Task: estimate the LDA result for CrIr2Rh (I4/mmm).
Answer: density of states within about 0.2 eV of the Fermi level 1.065 states/eV per atom, mean Fermi velocity 4.189 10⁵ m/s, spin polarisation near the Fermi level 15.42 % and largest spin moment on one atom 0.882 μB

Q: What does PBE0 give for a N dopant on an O site (N$_{O}$) (site 2 of 3) in triclinic Mg$_2$CdSn$_3$O$_6$ (P1, no. 1) (on 1 of 12 sublattice sites)?
A: The theoretical gap between filled and empty levels is 1.387 eV, the net spin moment of the cell is 1 μB and the largest spin moment on one atom is 0.272 μB.

Q: What does r²SCAN give for a neutral vacant Rb site (Va$_{Rb}$) in orthorhombic Rb$_2$PdF$_3$Cl (Amm2, no. 38) (supercell of 28 atoms)?
A: The net spin moment of the cell is 1 μB and the largest spin moment on one atom is 0.176 μB.

Task: estimate the PET-OMat-S (machine-learned potential) result for trigonal Na$_2$Ba$_6$PN (P$\bar{3}$m1, no. 164).
Answer: shear modulus (Hill average) 3.27 GPa, Young's modulus (Hill average) 8.73 GPa, highest zone-centre vibration of the computed cell 293.1 cm⁻¹, energy of mixing from NaBa3N and NaBa3P in the P63/mmc structure 22.58 meV/atom and Poisson's ratio (Hill average) 0.336

Task: estimate the HSE result for the (11$\bar{2}$0) surface plane of rhombohedral VSnO$_2$ (R$\bar{3}$m, no. 166) (film thickness 9.1 Å).
Answer: density of states within about 0.2 eV of the Fermi level 0.176 states/eV per atom, spin polarisation near the Fermi level 26.16 % and largest spin moment on one atom 1.945 μB

Task: estimate the r²SCAN result for orthorhombic Y$_2$Au$_3$Ge (Pmm2, no. 25).
Answer: lattice constant a 3.528 Å, lattice constant b 4.476 Å, lattice constant c 8.051 Å, density 10.99 g/cm³, mean distance to the nearest neighbour 2.762 Å and mean distance from Ge to its 3 nearest neighbours 2.557 Å

Q: What does HSE give for the (010) surface plane of monoclinic Ga$_3$PAs$_2$ (Cc, no. 9) (film thickness 11.8 Å)?
A: The ionization energy is 5.46 eV.

Q: What does r²SCAN give for monoclinic RuRh$_2$Pt$_6$ (C2/m, no. 12)?
A: The lattice constant a is 8.707 Å, the lattice constant b is 3.893 Å and the lattice constant c is 8.247 Å.

Task: estimate the HSE result for the (11$\bar{2}$0) surface plane of rhombohedral Sc$_6$ReO$_{12}$ (R$\bar{3}$, no. 148) (film thickness 9.2 Å).
Answer: theoretical band gap 1.86 eV

Q: What does r²SCAN give for P substituting for As (next to 6 Os and 3 Zr) in ZrOsAs (P31m) (1 in 9)?
A: The lattice constant a is 6.579 Å, the lattice constant c is 3.936 Å, the mean distance from the doped site to its 9 nearest neighbours is 2.556 Å and the change in volume per atom is -0.881 %.

Q: What does MACE-MPA-0+D3(BJ) (machine-learned potential) give for monoclinic HfZr$_3$S$_6$Se$_2$ (P2/m, no. 10)?
A: The shear modulus (Hill average) is 23.97 GPa, the Young's modulus (Hill average) is 59.23 GPa and the Poisson's ratio (Hill average) is 0.235.

Q: What does PBEsol+DMFT give for cubic MnPd$_7$ (Fm$\bar{3}$m, no. 225) (remark: not the ground state)?
A: The largest lasting moment of a d shell in the paramagnet is 4.167 μB and the largest instantaneous moment of a d shell is 4.236 μB.

Task: estimate the LDA result for Sb substituting for Si (site 1 of 2) in Ti2SiMoC4 (P3m1) (1 in 6).
Answer: density of states within about 0.4 eV of the Fermi level 0.408 states/eV per atom

Q: What does LDA give for a Cr dopant on a Mn site (Cr$_{Mn}$) in orthorhombic MnFe$_3$Co$_3$ (Fmm2, no. 42) (doped with 25% chromium) (remark: doubtful)?
A: The density of states within about 0.4 eV of the Fermi level is 1.351 states/eV per atom, the spin polarisation near the Fermi level is -27.00 %, the net spin moment of the cell is 49.46 μB and the largest spin moment on one atom is 2.392 μB.

Task: estimate the r²SCAN+rVV10 result for triclinic ZnCo$_3$Te$_4$O$_{12}$ (P$\bar{1}$, no. 2) (remark: not the ground state).
Answer: formation energy -1.19 eV/atom

Task: estimate the GGA-PBEsol result for the (100) surface plane of tetragonal LaRuNiGa$_2$ (P4/nmm, no. 129) (film thickness 6.5 Å).
Answer: surface energy 1.46 J/m2

Task: estimate the r²SCAN+SOC result for an Al dopant on a Pt site (Al$_{Pt}$) (site 3 of 3) in orthorhombic La$_4$Pt$_3$Cu (Pmm2, no. 25) (on 1 of 12 sublattice sites).
Answer: density of states within about 0.4 eV of the Fermi level 0.745 states/eV per atom

Task: estimate the mBEEF result for cubic Mn$_2$CoAl (F$\bar{4}$3m, no. 216) (remark: doubtful: the run may have ended in a false, metastable or unconverged electronic or spin state).
Answer: largest spin moment on one atom 3.625 μB

Task: estimate the r²SCAN result for the (100) surface of FeB (Cmcm) (7.1 Å film) (remark: doubtful: it includes the strain energy of another functional's geometry).
Answer: surface energy 3.07 J/m2

Task: estimate the r²SCAN result for the (0001) surface plane of hexagonal Ca$_3$Mg$_4$ (P6$_3$/m, no. 176) (film thickness 8.2 Å).
Answer: surface energy 0.57 J/m2

Task: estimate the SevenNet-l3i5+D3(BJ) (machine-learned potential) result for a Rb dopant on a Ba site (Rb$_{Ba}$) in double perovskite Ba$_2$MgTeO$_6$ (on 1 of 8 sublattice sites).
Answer: substitution energy 4.24 eV

Task: estimate the r²SCAN+rVV10 result for an Al dopant on a Sb site (Al$_{Sb}$) (site 2 of 2) in hexagonal GST-147 (P$\bar{3}$m1, no. 164) (on 1 of 16 sublattice sites).
Answer: lattice constant a 4.253 Å, lattice constant c 24.10 Å, mean distance from the doped site to its 6 nearest neighbours 2.868 Å and change in volume per atom -0.814 %

Q: What does GGA-PBEsol give for the (001) surface plane of orthorhombic lithia (Pnma, no. 62) (film thickness 11.7 Å)?
A: The ionization energy is 3.83 eV.

Q: What does BEEF-vdW give for a neutral Pt antisite on the Sn site (Pt$_{Sn}$) in tetragonal CoPt$_9$Sn$_2$ (P4/mmm, no. 123) (supercell of 24 atoms) (remark: not the ground state; doubtful)?
A: The net spin moment of the cell is 7.098 μB.